* WMo2ReS8 (space group Cm), sheet, 1 layer: r2SCAN+D3(BJ) cleaving energy 0.4 J/m2
* GaAl2Pt3Zr3 (space group Amm2, no. 38): PBEsol ΔH_f -1.0 eV atom⁻¹